- polar Pca2₁ HfO2 containing Sr on 6.25% of cation sites together with compensating O-site vacancies on 3.12% of O sites, one Hf30Sr2O62 quasi-random supercell as a single-domain (111) film, equibiaxial strain of 0%, Voigt axes set with 1 on the long axis and 3 on the polarization vector counted from the fluorite structure: LDA (remark: not checked against measurements) d33,eff of a clamped film along the film normal -2.52 pm/V
- wurtzite GaN alloyed with Sc at 16.7% of the cation sites, (0001) film, biaxial strain ε = -2%, one Ga40Sc8N48 quasirandom cell, no domain walls: r2SCAN (remark: the same calculation in r2SCAN+rVV10 missed its lab check) d33,eff of a clamped film along the film normal 2.00 pm/V
- wurtzite ZnO alloyed with Mg at 33.3% of the cation sites, (0001) film, biaxial strain ε = -2%, one Zn32Mg16O48 quasirandom cell, no domain walls: LDA (remark: the same calculation in r2SCAN+rVV10 missed its lab check) d33,eff of a clamped film along the film normal 4.59 pm/V
- wurtzite polymorph of GaN, (0001) film strained biaxially by +2%, no domain walls: r2SCAN+rVV10 (remark: not checked against measurements) d33,eff of a clamped film along the film normal 2.81 pm/V